First-principles data

monoclinic UGaSr2O6 (#14) was studied in r2SCAN+U, where its U 5f electron count per atom (filled states) equals 2.6, its DOS-weighted average of E − E_VBM over occupied U 5f states equals -1.59 eV, its O 2p electron count per atom (filled states) equals 4.9 and its DOS-weighted average of E − E_VBM over occupied O 2p states equals -2.91 eV. rhombohedral RhCo2RbCl8 (#148) was studied in r2SCAN+U+rVV10, where its electron effective mass for density of states calculations equals 11 m_e, its effective density of states in the conduction band at 300 K equals 8.6e+20 cm^-3, its energy of the next same-spin conduction band above the lowest conduction band equals 0.00 eV, its absolute energy difference between the majority- and minority-spin conduction band edges equals 0.12 eV, its effective hole mass equals 5.0 m_e and its m*_DOS,h equals 11 m_e. Within r2SCAN, orthorhombic AgNi3La4 (#25) is found to have a modulus of elasticity in shear of 13.6 GPa, an E of 37.7 GPa, a Poisson ratio of 0.38, a crystal density of 7.19 g/cm^3, a bulk modulus B of 54.0 GPa and a universal elastic anisotropy (AU) of 0.52. rhombohedral MgNa3Cs3Br8 (#166) was studied in r2SCAN+rVV10, where its electron effective mass for density of states calculations equals 0.42 m_e, its effective density of states in the conduction band at 300 K equals 6.8e+18 cm^-3, its gap to the next-higher conduction band equals 0.51 eV, its effective hole mass equals 5.7 m_e, its m*_DOS,h equals 8.9 m_e and its effective valence band density of states (300 K) equals 6.7e+20 cm^-3.